Computed values

| crystal | symmetry | system | method | remark | result |
|---|---|---|---|---|---|
| Li<sub>15</sub>Cu<sub>8</sub>Sn<sub>6</sub> | R-3m | - | r2SCAN | - | lowest principal plasma energy 3.91 eV; flat-surface solar absorptance 33 %; plasmonic quality factor −ε<sub>1</sub>/ε<sub>2</sub> at 633 nm 1.51; optical reflectivity at a wavelength of 633 nm 72 %; visible light transmittance of a film 10 nm thick 62 %; difference in reflectivity between polarization directions at a wavelength of 633 nm 8 points |
| Be<sub>5</sub>Al<sub>3</sub>B<sub>4</sub> | I-42m | - | r2SCAN | - | mean atomic volume 9.6 Å³/atom |
| BaAg<sub>2</sub>Se<sub>2</sub> | P-3m1 | carriers: electrons | a calculation of masses (PBEsol's bands fitted to HSE06's, without spin-orbit coupling) | - | minimum vertical separation between the two lowest conduction bands near the CBM (HSE06) 1.51 eV |
| Li<sub>2</sub>AuP | C2/c | - | r²SCAN+rVV10 | - | magnetic moment 0.00 Bohr magnetons per atom |
| SrNbO<sub>3</sub> | Pnma | - | PBEsol with the coupling to phonons | - | Sommerfeld coefficient 3.58 mJ/(mol K²) |
| Sr<sub>2</sub>ZnP<sub>2</sub> | Pmmn | - | a calculation of effective masses (r²SCAN on HSE06's structure, without spin-orbit coupling) | - | smallest principal effective mass of holes 0.15 mₑ; m<sub>h</sub>* along the heaviest direction 2.78 mₑ; VB1–VB2 splitting at the VBM 0.42 eV; closest approach in energy of the next band to the lowest conduction band in the vicinity of the CBM 0.67 eV; minimum splitting between the top two valence bands near the VBM 0.29 eV; mean m* of the heavier charge carrier (r²SCAN) 0.39 mₑ |
| YIrC | P4<sub>2</sub>/mmc | - | r2SCAN | the magnetic order is undecided | magnetic moment 0.04 Bohr magnetons per atom |
| BeHCO | P3m1 | - | optB86b-vdW | - | mean atomic volume 6.4 Å³/atom |